Computed values

Task: estimate the r2SCAN result for the (1 1 0) surface plane of V₂RhPd₂ [I4/mmm] (3.8 Å film).
Answer: density of electronic states g(E) within roughly 0.2 eV on either side of the Fermi level 1.092 states/eV per atom

Task: estimate the PBEsol result for the (1 0 0) surface plane of TiPd₇ [I4/mmm] (7.7 Å film).
Answer: density of electronic states g(E) within roughly 0.2 eV on either side of the Fermi level 0.851 states/eV per atom

Task: estimate the HSE06+D3(BJ) result for a sheet of Ag2BrCl3 [Pm] (1 layer).
Answer: density of electronic states g(E) within roughly 0.2 eV on either side of the Fermi level 0.928 states/eV per atom

Task: estimate the LDA result for the (110) surface of Zr2VN2 [C2/m] (16.4 Å film).
Answer: density of electronic states g(E) within roughly 0.2 eV on either side of the Fermi level 0.530 states/eV per atom

Task: estimate the HSEsol result for the (1 0 0) surface plane of Zr₄N₃ [I4/mmm] (9.1 Å film).
Answer: density of electronic states g(E) within roughly 0.2 eV on either side of the Fermi level 0.463 states/eV per atom

Task: estimate the HSE06 result for FeAuZn [P4/nmm].
Answer: density of electronic states g(E) within roughly 0.2 eV on either side of the Fermi level 0.290 states/eV per atom, spin polarisation near the Fermi level -25.03 % and largest local spin magnetic moment μ_spin 3.092 μB

Q: What does WC give for the (112̄0) surface plane of Sc₂TeS [R3m] (3.8 Å film)?
A: The density of electronic states g(E) within roughly 0.2 eV on either side of the Fermi level is 0.987 states/eV per atom.

Q: What does PBEsol give for the (010) surface of Y6AsSe5 [C2/m] (6.0 Å film) (remark: doubtful)?
A: The density of electronic states g(E) within roughly 0.2 eV on either side of the Fermi level is 0.483 states/eV per atom.

Q: What does r2SCAN+rVV10 give for the (1 1 0) surface plane of Zr₅FeZn₄ [P4/mmm] (9.2 Å film)?
A: The density of electronic states g(E) within roughly 0.2 eV on either side of the Fermi level is 0.570 states/eV per atom, the spin polarisation near the Fermi level is -8.05 % and the largest local spin magnetic moment μ_spin is 2.168 μB.

Task: estimate the PBEsol result for the (1 1 0) surface plane of Fe₄ZnGa [C2/m] (10.5 Å film).
Answer: density of electronic states g(E) within roughly 0.2 eV on either side of the Fermi level 0.763 states/eV per atom and spin polarisation near the Fermi level -32.21 %

Q: What does PBEsol give for the (101̄0) surface plane of Zr₃Rh₂PdAl₃ [P6̄2m] (6.2 Å film)?
A: The density of electronic states g(E) within roughly 0.2 eV on either side of the Fermi level is 0.982 states/eV per atom.

Q: What does LDA (VWN) give for the (0 0 1) surface plane of NbIr₂ [I4₁/amd] (12.0 Å film)?
A: The density of electronic states g(E) within roughly 0.2 eV on either side of the Fermi level is 0.744 states/eV per atom.

Task: estimate the LDA result for SrLa₂Sn₂ [P4/mbm].
Answer: density of electronic states g(E) within roughly 0.2 eV on either side of the Fermi level 0.770 states/eV per atom

Q: What does SOGGA give for the (11-20) surface of MgSc2Au4In [R-3m] (4.7 Å film)?
A: The density of electronic states g(E) within roughly 0.2 eV on either side of the Fermi level is 0.657 states/eV per atom.

Q: What does r2SCAN+D3(BJ) give for Ca2RhGeSn [C2/m]?
A: The density of electronic states g(E) within roughly 0.2 eV on either side of the Fermi level is 0.394 states/eV per atom.

Task: estimate the r2SCAN result for the (101̄0) surface plane of Pt₃GeBi₅ [P31m] (5.7 Å film) (remark: doubtful).
Answer: density of electronic states g(E) within roughly 0.2 eV on either side of the Fermi level 0.614 states/eV per atom

Q: What does r2SCAN give for the (0 0 1) surface plane of MgLa₃Al [Cmcm] (8.2 Å film)?
A: The density of electronic states g(E) within roughly 0.2 eV on either side of the Fermi level is 1.018 states/eV per atom.

Q: What does PBEsol give for LaZr8 [I4/mmm]?
A: The density of electronic states g(E) within roughly 0.2 eV on either side of the Fermi level is 1.405 states/eV per atom, the G_VRH is 27.15 GPa, the Young's modulus E in the Hill approximation is 73.36 GPa, the elastic constant C11 is 128.3 GPa, the elastic constant C12 is 37.42 GPa and the elastic constant C13 is 76.89 GPa.

Task: estimate the PBEsol result for the (1 0 0) surface plane of PdAu₄In [C2/m] (17.4 Å film).
Answer: density of electronic states g(E) within roughly 0.2 eV on either side of the Fermi level 0.342 states/eV per atom

Task: estimate the HSEsol result for the (1 1 0) surface plane of MnRhTe [F4̄3m] (10.7 Å film).
Answer: density of electronic states g(E) within roughly 0.2 eV on either side of the Fermi level 0.361 states/eV per atom, spin polarisation near the Fermi level 56.02 % and largest local spin magnetic moment μ_spin 4.356 μB

Q: What does HSEsol give for the (010) surface of Sr3Al2Si2 [Immm] (9.5 Å film)?
A: The density of electronic states g(E) within roughly 0.2 eV on either side of the Fermi level is 0.395 states/eV per atom.

Task: estimate the r2SCAN result for the (1 0 0) surface plane of Sc₂Ni₆Si [C2/m] (8.3 Å film).
Answer: density of electronic states g(E) within roughly 0.2 eV on either side of the Fermi level 0.647 states/eV per atom

Q: What does r2SCAN+SOC give for the (0 1 0) surface plane of PtSn₂ [P2₁/c] (6.6 Å film)?
A: The density of electronic states g(E) within roughly 0.2 eV on either side of the Fermi level is 0.488 states/eV per atom.

Q: What does PBEsol give for the (0 1 0) surface plane of Mo₂Co₃Si₄ [Imm2] (11.6 Å film)?
A: The density of electronic states g(E) within roughly 0.2 eV on either side of the Fermi level is 0.408 states/eV per atom.